At the r2SCAN+rVV10 level, the (111) In<sub>4</sub>GeSe<sub>4</sub> surface in Pa-3, no. 205 shows an electron work function of 5.4 eV.

At the r2SCAN meta-GGA level, the (101) surface of TaNbAl6 in P4/mmm shows an electron work function of 4.4 eV.

According to r2SCAN meta-GGA, the (21-31) Hf<sub>2</sub>V<sub>3</sub>Co surface in R-3m, no. 166 (no spin) has an electron work function of 3.5 eV.

According to r2SCAN+rVV10, the (111) L12 ScAl<sub>3</sub> surface has an electron work function of 4.4 eV.